{"formula": "hexagonal Sb₂Te", "case": "+0.8% uniaxial strain along [1-100]", "xc": "TM", "density of states within about 0.2 eV of the Fermi energy [states/eV per atom]": 0.071}
{"formula": "SnGe₂C", "sg": "R3m", "case": "at 6 GPa", "xc": "r2SCAN+SOC", "density of states within about 0.2 eV of the Fermi energy [states/eV per atom]": 0.035}
{"formula": "SrRuO₃", "sg": "I4/mcm", "case": "-2% uniaxial strain along [001]", "xc": "r2SCAN", "density of states within about 0.2 eV of the Fermi energy [states/eV per atom]": 0.249, "spin polarization ratio near the Fermi energy [%]": -94.26, "largest on-site spin moment [μ_B]": 1.229, "strain energy per atom [meV per atom]": 4.244, "uniaxial stress (+ tensile, − compressive) [GPa]": -5.899, "measured": "unstrained SrRuO3 (perovskite, Pnma): ordered moment = 1.4 μB (for Ru, neutron diffraction)"}
{"formula": "TiP-type ZrP", "xc": "r2SCAN", "density of states within about 0.2 eV of the Fermi energy [states/eV per atom]": 0.295}